First-principles data

crystal  space group  method  V/N [Å^3/atom]
C16H24Br4CuN2  C2  rVV10  11.1